DFT results

Pt₂Co₅Ni₃ [P3m1] was studied in PET-OMat-S (machine-learned potential), where its cell volume per atom equals 12.1 Å³ per atom. CSe₂ [P4₂/mnm] was studied in HSE06+D3, where its calculated band gap equals 3.25 eV. Sc₅P₄Sb [R3̄m] was studied in SevenNet-l3i5 (machine-learned potential), where its K0 equals 90 GPa. Within r2SCAN+D3(BJ), ZrVI₆ [P3̄1m] is found to have a calculated band gap of 0.68 eV. Within SevenNet-l3i5 (machine-learned potential), ZrNbCoSi₂ [I4̄m2] is found to have a lowest zone-center optical phonon frequency (negative if imaginary) of 102.0 1/cm. TiCrPd4 [C2/m] was studied in DFT (LDA) (remark: not the ground state), where its calculated band gap equals 0.00 eV. Within WC, Ta₆FeBi₂ [P6̄2m] is found to have a ΔHf of 0.21 eV per atom. Within MVS, LaZn₂GeC [Cmcm] (-0.8% biaxial strain parallel to (001)) is found to have a calculated band gap of 0.00 eV.